Calculated properties

## zinc-blende BP in F-43m, +1% uniaxial strain along [110]
DFT (PBEsol) results
strain energy per atom: 1.330 meV per atom
uniaxial stress σ (positive in tension): 3.716 GPa

## Ba$_{2}$SeH$_{2}$ in I4/mmm, +1% biaxial strain in the (100) plane
r2SCAN meta-GGA results
strain energy per atom: 1.265 meV per atom
average in-plane stress (tensile positive): 0.824 GPa

## wurtzite InP in P6$_{3}$mc, +4.5% shear strain between [11-20] and [0001]
AM05 results
strain energy per atom: 4.398 meV per atom
τ$_{shear}$: 1.224 GPa

## Mg2AgGaTe4 in I-42m, +1.5% uniaxial strain along [001]
AM05 results
strain energy per atom: 1.155 meV per atom
uniaxial stress σ (positive in tension): 0.389 GPa

## orthorhombic tridymite (SiO$_{2}$) in C222$_{1}$, -1% uniaxial strain along [001]
Vashishta (force field) results
strain energy per atom: 0.185 meV per atom
uniaxial stress σ (positive in tension): -0.408 GPa

## fcc Au, +1.5% uniaxial strain along [111]
PET-OMat-S (machine-learned potential) results
strain energy per atom: 0.249 meV per atom
uniaxial stress σ (positive in tension): 0.318 GPa

## Zn$_{2}$SiO$_{4}$-III, +0.5% biaxial strain in the (010) plane
PET-OMat-S (machine-learned potential) results
strain energy per atom: 0.248 meV per atom
average in-plane stress (tensile positive): 0.632 GPa

## InPS4 in I-4, +0.5% uniaxial strain along [001]
r2SCAN meta-GGA results
strain energy per atom: 0.028 meV per atom
uniaxial stress σ (positive in tension): 0.072 GPa